Crystal, Space group, Method, ΔE_mix vs. P4/nmm MgCuAs and P4/nmm MgCuP [meV atom⁻¹]
Mg4Cu4As3P, I4mm, hybrid DFT (HSE06), 3.454